Q: What does r²SCAN+rVV10 give for the reaction Ni* + 2 HCl(g) + 2 CO(g) → Ni vacancy holding 2 H + NiCl2(CO)2(g) at a top Ni atom (originally bonded to 5 O) on NiO(100) at zero adsorbate coverage (1.38 nm^2 surface supercell) (remark: not checked against measurements)?
A: The overall reaction energy, normalized per atom removed is -1.35 eV.

Q: What does HSE06 on r²SCAN geometries give for an O atom (bonded to 3 Ga; 3.27 Å from the defect) at interstitial H (charge +1; as a hydroxyl; nearest metals Ga at 2.5 Å, In at 2.6 Å, Ga at 2.6 Å, Ga at 2.7 Å and In at 2.8 Å) in amorphous InGaO_x (In/Ga = 1/5) (remark: such values missed their lab check; a learned potential made the glass)?
A: The C_Q(¹⁷O) is 5.08 MHz.

Task: estimate the HSE06-D3(BJ)//r²SCAN+rVV10 result for the reaction H(g) + H* → H2(g) (abstraction by a radical) at a surface C atom on H-covered diamond (110) surface (periodic surface cell, 1.07 nm²) (remark: not checked against measurements).
Answer: adsorption energy prior to reaction, negative for binding 0.01 eV, ΔE_rxn from the separated reactants to the separated products -0.26 eV, reaction energy from separated reactants to adsorbed products, before desorption -0.35 eV and desorption energy E_des (gaseous product) 0.09 eV

Task: estimate the DD-RSH-CAM result for Al on Ti's site in cubic SrTiO3 [Pm-3m] (remark: this method missed its lab check).
Answer: transition level ε(+1/-1) measured from the VBM 1.19 eV and transition level ε(+1/-1) measured down from the CBM 3.08 eV